DFT results

monoclinic HfO2 in P21/c, Mg on Hf's site next to Y on Hf's site, charge 0, spin 1/2, about C1 symmetry, nucleus: Hf with 7 O at 2.05 to 2.29 Å, 2.29 Å from the atom with the most spin | PBEsol on HSE06 geometries (remark: the isotropic part lacks core polarization) | isotropic ¹⁷⁷Hf hyperfine coupling a: -7.22 MHz | axial ¹⁷⁷Hf hyperfine coupling b (A∥ = a + 2b): 0.34 MHz